DFT results

Rh self-diffusion in the plane of the Σ9 (114)[1$\bar{1}$0] symmetric tilt GB of fcc Rh / GGA-PBEsol (remark: the same calculation in r2SCAN missed its lab check) / V_Rh formation energy: 1.51 eV / rhodium self-interstitial formation energy: 3.41 eV